DFT results

DFT (PBEsol) predicts that Hf2GeN (P6_3/mmc, hexagonal) has a formation energy per atom of -1.2 eV per atom. TASK predicts that a substitutional As impurity at the C site (AsC) in AgBC4N4 (P-43m, cubic) (sublattice concentration 1/16) has a theoretical HOMO-LUMO gap of 0.805 eV. SCAN gives Ba3Sb2P (P-62m, hexagonal) a formation energy per atom of -1.2 eV per atom. mBJ gives CsK3V4N8 (P-4m2) an electron effective mass of 0.30 m_0. HSE06 hybrid DFT gives the (010) surface of Cu5Pt7 (C2/m, monoclinic) (d_slab = 4.0 Å) a DOS within ~0.2 eV of E_F of 0.487 states/eV per atom. r2SCAN meta-GGA gives Ba4Sr5Ir (I4/mmm) a lattice parameter a of 13.33 Å and a c-axis lattice parameter of 6.111 Å. HSE06+D3(BJ) predicts that SnPt2O6 (C2/m) has a theoretical E_g of 3.2 eV. r²SCAN+rVV10 gives neutral Xe at an interstitial site (Xe(i)) in ordered RuCl2.5I0.5 (Amm2, orthorhombic) (32-atom supercell) a maximum displacement of a host atom from its unrelaxed position of 1.007 Å. HSE06 hybrid DFT gives InAu2Mg4 (R-3m, rhombohedral) a DOS within ~0.4 eV of E_F of 0.286 states/eV per atom. r2SCAN meta-GGA gives P substituting for N (site 3 of 5) in Ga5AlN5As (Cm) (1 in 15) a DOS within ~0.4 eV of E_F of 0.036 states/eV per atom. DFT (PBEsol) gives the (100) surface of V7Ge (I4/mmm) (10.5 Å film) a DOS within ~0.2 eV of E_F of 1.350 states/eV per atom. DFT-LDA gives In3Pt2 (P-3m1, trigonal) a DOS within ~0.4 eV of E_F of 0.255 states/eV per atom. HISS gives the (010) surface of GaFe2Mn (Immm, orthorhombic) (d_slab = 4.0 Å) a work function Φ of 4.3 eV. DFT (PBEsol) predicts that ordered Hf0.25Zr0.75As0.125P0.875 (Fmm2, orthorhombic) (closely spaced impurity pair) (remark: doubtful: the reference from which the result counts may be unsound) has a pair association energy (negative favors association) of -0.022 eV. r2SCAN meta-GGA predicts that the (10-10) surface of Cu2CaGe (P6_3/mmc, hexagonal) (d_slab = 3.6 Å) (remark: doubtful) has a DOS within ~0.2 eV of E_F of 0.335 states/eV per atom. HSE06 hybrid DFT predicts that the (001) surface of Ag2Ca4Sr (P2_1/m, monoclinic) (d_slab = 8.2 Å) has a theoretical E_g of 0.0 eV. HSE06 hybrid DFT gives the (10-10) surface of Ca2Pd6Ge3 (P-62m) (6.3 Å film) a DOS within ~0.2 eV of E_F of 0.336 states/eV per atom. r2SCAN meta-GGA gives a neutral Ga-on-As antisite defect (GaAs) (site 1 of 4) in ordered Ga0.125Al0.875P0.5As0.5 (P1, triclinic) (32-atom supercell) a mean outward displacement of first-shell atoms from the defect site of 0.042 Å and a maximum displacement of a host atom from its unrelaxed position of 0.100 Å. HSE06 hybrid DFT gives the (110) surface of baddeleyite-type TaNO (d_slab = 10.5 Å) a mean NN distance of 1.982 Å, a geometric slab thickness excluding atomic radii of 9.166 Å and a shortest interatomic distance of 1.880 Å. r2SCAN meta-GGA predicts that a substitutional Nb impurity at the S site (NbS) in MgBaS2O8 (R-3, rhombohedral) (sublattice concentration 1/8) has a lattice parameter a of 4.947 Å, a c-axis lattice parameter of 22.10 Å, a mean distance between the dopant and its 4 nearest neighbours of 1.843 Å and an atomic volume change ΔΩ/Ω_0 of 2.421 %. r2SCAN meta-GGA predicts that a neutral Ge vacancy in LaZnRhGe2 (I-4m2) (25-atom cell) has a mean outward displacement of first-shell atoms from the defect site of -0.388 Å and a maximum displacement of a host atom from its unrelaxed position of 1.796 Å. DFT (PBEsol) predicts that a substitutional N impurity at the O site (NO) (site 1 of 2) in Li2H4O2BrI (Pmm2, orthorhombic) (sublattice concentration 1/8) has a lattice parameter a of 4.188 Å, a unit-cell edge length b of 6.071 Å, a c-axis lattice parameter of 5.409 Å, a mean distance between the dopant and its 2 nearest neighbours of 1.046 Å and an atomic volume change ΔΩ/Ω_0 of 0.496 %. r²SCAN+D3(BJ)-ATM predicts that a substitutional Na impurity at the Sr site (NaSr) in Bi2SrO4 (C2/m, monoclinic) (sublattice concentration 1/4) has an energy of substitution of 5.3 eV. r2SCAN meta-GGA predicts that ordered Ba1.5Sr0.5MgSi2O7 (Cm, monoclinic) has an average volume per atom of 15 Å^3/atom.